formula & symmetry & system & functional & result \\
\hline
monoclinic Hg₄Zn₃Te₇ & Cm & substitutional Cu impurity at the Hg site (Cu(Hg)) (site 4 of 4), site fraction 1/12 & r2SCAN+D3(BJ) & theoretical gap between filled and empty levels 0.000 eV \\
monoclinic CaV₂O₅ & P2₁/m & substitutional Br impurity at the O site (Br(O)) (next to 3 V), site fraction 1/20 & r²SCAN & theoretical gap between filled and empty levels 0.257 eV \\
rhombohedral ordered GaP₀.₆₂₅Sb₀.₃₇₅ & R3 & neutral P vacancy (V(P)) (site 2 of 3), supercell of 32 atoms & r²SCAN & theoretical gap between filled and empty levels 0.000 eV \\
tetragonal InGa₂AlSb₄ & P-4m2 & substitutional Cd impurity at the In site (Cd(In)), site fraction 1/4 & GGA-PBEsol & theoretical gap between filled and empty levels 0.000 eV \\
Sn4Ge3Si9 & Pm & neutral Ge interstitial, 32-atom cell & optB86b-vdW & theoretical gap between filled and empty levels 0.000 eV \\
MgPbF6 & R-3 & - & GW (G₀W₀@HSE06) & theoretical gap between filled and empty levels 7.644 eV \\
SnSi2Ge3 & Pm & neutral O interstitial, 24-atom cell & GGA-PBEsol & theoretical gap between filled and empty levels 0.000 eV \\
trigonal Hf₂Sn₂S₅Se₃ & P3m1 & substitutional As impurity at the S site (As(S)) (site 4 of 5), site fraction 1/15 & HSE06+D3(BJ) & theoretical gap between filled and empty levels 0.000 eV \\
monoclinic NaMnO₄ & P2₁/c & neutral O vacancy (V(O)) (site 4 of 4), supercell of 24 atoms & B3LYP & theoretical gap between filled and empty levels 2.246 eV; net spin moment of the cell 2 μB; largest spin moment on one atom 0.791 μB \\
rhombohedral In₃Ga₄P₃As₄ & R3m & substitutional Cd impurity at the In site (Cd(In)) (next to 4 As), site fraction 1/9 & BLYP & theoretical gap between filled and empty levels 0.000 eV \\
orthorhombic VNbO₄ & Pmma & substitutional Ta impurity at the Nb site (Ta(Nb)), site fraction 1/4 & HSE & theoretical gap between filled and empty levels 1.239 eV; net spin moment of the cell 8 μB; largest spin moment on one atom 1.789 μB \\
orthorhombic SrZrSe₃ & Pnma & - & AM05 & theoretical gap between filled and empty levels 0.149 eV \\
rhombohedral CsCdN₃O₆ & R3 & neutral H at an interstitial site (Hᵢ), supercell of 33 atoms & OFR2 & theoretical gap between filled and empty levels 0.780 eV \\
TiSi2-type RuAl₂ & - & substitutional In impurity at the Ru site (In(Ru)), site fraction 1/8 & HSE & theoretical gap between filled and empty levels 0.000 eV \\
rhombohedral Ga₂NP & R3m & substitutional Si impurity at the Ga site (Si(Ga)) (next to 4 N), site fraction 1/16 & HSE & theoretical gap between filled and empty levels 0.000 eV \\
cubic mercuric telluride & F$\bar{4}$3m, #216 & Sc atom occupying a Hg lattice site, 1-in-16 replacement & r²SCAN & theoretical gap between filled and empty levels 0.000 eV \\